DFT results

1. alpha-quartz SiO2 in P3221, B on Si's site next to a vacancy of O, net spin 1 μB at charge 0 and 0 μB at charge -1: DD-r²SCAN (remark: the pair isn't bound at some charges) ΔQ (0/-1) 7.75 amu^½ Å, peak atomic displacement for the 0/-1 charge-state pair 0.94 angstrom
2. NiSi2, B step (close-packed, with a triangular microfacet) on the (111) surface, fluorite structure, unreconstructed, terrace ending in a whole Si-Ni-Si layer, one layer high, from the vicinal (221) surface with terraces 11.0 Å wide, second lowest-energy edge termination in PBEsol at midway chemical potentials, whose least coordinated atom is Ni with 4 neighbours, with 1 fewer Si atom per period than the crystal and its terraces would have: DFT-PBEsol (remark: the same calculation in r2SCAN+rVV10 missed its lab check) step formation energy per period at chemical potentials midway between the elemental limits 885 meV, step line energy at the midpoint of the chemical potential range bounded by the pure elements 232.0 meV/Å, ledge energy per edge period in equilibrium with a pure nickel reservoir 547 meV, ledge energy per edge period in equilibrium with a pure silicon reservoir 1223 meV
3. H_O (one H on an O site) in amorphous In-Ga-Zn oxide with In:Ga:Zn = 2:1:2: HSE06 (relaxed in HSE06) (remark: a learned potential made the glass; not checked against measurements; leaves out levels buried in the valence band; some of its traps are shallow in r2SCAN, and may ionise in a larger cell) site-to-site spread (SD) of the occupied defect Kohn-Sham eigenvalue, charge state -1 0.26 eV
4. Ni2Si in Pnma, orthorhombic, P_Si: r²SCAN + defect scattering theory (remark: not checked against measurements) Tr(Δρ_0)/(3c) (c → 0) 3.95 μΩ cm per at.%, specific residual resistivity along the a axis (dilute limit) 3.75 μΩ cm per at.%, specific residual resistivity along the b axis (dilute limit) 3.54 μΩ cm per at.%, specific residual resistivity along the c axis (dilute limit) 4.57 μΩ cm per at.%